| compound | symmetry | method | formation energy [eV per atom] |
|---|---|---|---|
| RbBa2O6At | R-3 | DFT-PBEsol | -1.70 |